First-principles data

Formula, Space group, Functional, Undoped conductivity over relaxation time (900 K) [×10¹⁸ per Ω m s]
AuIrSe2, "R-3m, rhombohedral", HSE06 with spin–orbit coupling, 0.0037